Computed values

Formula & Symmetry & System & Theory & Remark & Result \\
\hline
amorphous WO3 with 4.1 × 10¹⁴ OH/cm² (model of W native oxide) & - & reaction [C4H9S]* + MoO2Cl2 → Cl* + [C4H9S]MoO2Cl at a full inhibitor layer of butanethiol (bound by BuSH + OH* → C4H9S* + H2O; 4.1 per nm²), less one molecule per cell,, 10 Pa gas pressure, 1.46 nm² cell & transition-state theory on r²SCAN+rVV10 & not checked against measurements; from a constrained structure, not a true saddle; in the adsorbed product the ligand only bridges to the surface; one patch of a glass that a learned potential made; other bonds change too; with estimated vibrations & log10(k_rev/s⁻¹) at 400 °C 10.4 \\
second transition state in the aqueous cleavage of the Si-N bond of Si(NH2)2(OH)-NHSiH3 (a cluster model of silicon nitride) by HO2⁻ (keeping its O-O bond) & - & 3 further explicit waters, etchant at 1 mol/L, associative path; at this point: H transfer & B3LYP-D4/C-PCM & - & Si–N distance to the leaving group 1.914 Å; unsigned wavenumber of the imaginary mode 844 cm-1 \\
Zn–Ru pair (neutral atoms, isolated) & - & most stable electronic state found, E = 0 for the dissociated atoms & scalar-relativistic MP2 & not checked against measurements & interatomic potential at 1.3 Å 33.56 eV; interatomic potential at 1.4 Å 21.64 eV; interatomic potential at 1.5 Å 13.68 eV; interatomic potential at 1.6 Å 8.268 eV; interatomic potential at 1.8 Å 2.492 eV; interatomic potential at 2 Å 0.207 eV \\
the reaction Si2H6* → SiH3SiH2* + H* on Si-terminated ZrSi2(021) (axes c < a < b) & - & - & RPBE//rev-vdW-DF2 & not checked against measurements; a pose with a barely broken bond is lower & reaction energy at infinite separation of the adsorbed species -1.33 eV \\
In-terminated InP(001) capped with HfO2 & - & O atom (bonded to 2 Hf at 2.02 to 2.27 Å and 1 In at 2.17 Å; 1.6 Å into the amorphous HfO2 from the interface) in a stack & PBEsol ΔSCF on HSE06 geometries & atoms' shifts narrowly missed their lab check; one small model of the interface & O 1s core-level shift with respect to the mean binding energy in the a-HfO2 interior -0.19 eV; O 1s XPS shift (initial-state part, referenced to the average peak position inside the amorphous HfO2 film) 0.17 eV; core-hole screening contribution to the O 1s shift with respect to the average line in the interior of the amorphous HfO2 -0.36 eV \\
rearranged fluorinated wurtzite ZnO(10-10) with surface F, after 4.5 O/nm² are each replaced by 2 F & - & cell area 1.34 nm² & HSE06//r²SCAN+rVV10 & a rebuilt layer, which a real surface needn't reach & E_vac(modified) − E_vac(unmodified), each relative to the potential deep in the slab -0.17 eV \\
Au on W's site in free-standing monolayer 2H-WS2 & - & - & dielectric-dependent range-separated hybrid r²SCAN & such values missed their lab check & (-/2-) defect level above the top of the valence band 3.02 eV; (-/2-) defect level below the bottom of the conduction band -0.09 eV; absolute (-1/-2) transition level (vacuum level = 0) -3.41 eV \\
rhombohedral YOF & R-3m & W on Y's site & DD-RSH-CAM & - & no-phonon line energy for hole trapping by the defect in charge state +1 4.54 eV; lattice relaxation energy for hole capture by the +1 charge state 1.57 eV; average vibrational quantum for hole capture by a center of charge +1 70 meV; lower bound to the Huang-Rhys S factor for hole capture at a centre in charge state +1 22.6; classical hole capture barrier from the configuration coordinate diagram (initial charge +1) 1.40 eV; PL peak position for radiative hole capture by the +1 charge state 2.97 eV \\
Au(C3H3O4)(OH)(H2O)2⁺ (aq) & - & square planar, singlet, ligand bound by 1 carboxyl O, protonated at carboxyl O; ligand, in any protonation state: malonate & ωB97M-V/SMD//B3LYP-D4 with no outer waters & - & Wiberg bond index between Au and the carboxyl O of the ligand 0.48; Au–OH Wiberg bond index 0.60; min. Au–O(aqua) Wiberg bond order (WBO) 0.28; greatest Au–Ow Wiberg index among the water ligands 0.30 \\
a-HfO2 surface, F surface density 6.7 nm⁻² & - & reaction Hf* + 4 F* + Hacac(g) → Hf vacancy + HfF3(acac)(g) + HF(g) at a top Hf atom (originally bonded to 5 F and 1 O), cell area 1.19 nm² & ωB97M-V//r²SCAN+rVV10 & r2SCAN+rVV10 missed its lab check on which materials etch; one patch of a glass that a learned potential made; the surface is metastable, as it has a lower form & overall reaction energy per atom removed 4.11 eV \\
perovskite SrTiO3 with 1 Al and 1 Nb both substituting for Ti per 8 formula units & - & cell relaxed to zero stress, most favorable configuration found, in space group Pm, pseudocubic coordinate system with a ≤ b ≤ c & PBEsol on r²SCAN+rVV10 geometries & this method missed its lab check & optical dielectric constant along the a axis 5.81; ion-clamped dielectric constant along b 5.81; high-frequency relative permittivity parallel to the c axis 5.93 \\
one substitutional zinc atom on the molybdenum sublattice 2.4 Å below the hexagonal MoSi2(10-11) surface terminated by silicon & - & - & RPBE on rescaled rev-vdW-DF2 geometries & the same calculation in rev-vdW-DF2 missed its lab check on pure metals; metastable, as a structure with a displaced host atom lies lower & substitution energy of Zn for Mo relative to bulk Zn and bulk Mo 2.75 eV; segregation energy E_seg with respect to the same type of site at a depth of 4.6 Å (negative if this site is favoured) -0.58 eV \\
hydroxylated (101) face of α-cristobalite (SiO2) bearing 4.9 Q³ silanols per nm² & - & etch step (*O)Si(CH3)3 + HF(g) → *OH + SiF(CH3)3(g) (HF breaking the last Si-O back bond), in-plane cell area of 1.63 nm² & HSE06-D3(BJ)//r²SCAN+rVV10 & r2SCAN+rVV10 missed its lab check on barriers; a lower path may exist & activation barrier relative to the adsorbed reactants 1.56 eV; ΔETS vs. isolated reactants 0.90 eV; Ea,rev (from adsorbed products) 1.52 eV \\
the reaction 9 AlH3(N(CH3)3)(g) + 2 Co(CO)3(NO)(g) → Co2Al9(s) + 9 N(CH3)3(g) + 6 CO(g) + 23/2 H2(g) + N2(g) + 2 H2O(g) & - & - & ωB97M(2) with measured sublimation enthalpies and rev-vdW-DF2's formation energy of the solid & the same calculation in ωB97M-V missed its lab check & reaction enthalpy at 298 K -0.41 eV \\
O vacancy near the a-HfO2/monolayer-WS2 interface & - & site with bonds to 3 Hf in the amorphous HfO2 layer, 2.1 Å from interface 1, EF at the top of the monolayer WS2 valence band, with respect to O2 molecules & HISS & one site in one model; a lower structure may be missing; not checked against measurements & formation energy (q = +2) 0.34 eV \\
the gas-phase dissociative ionization e⁻ + GeH2(OH)2 → GeH(OH)2⁺ + H + 2 e⁻ & - & - & r²SCAN-D4//ωB97X-D3(BJ) & not checked against measurements & thermodynamic threshold energy at 0 K 10.91 eV \\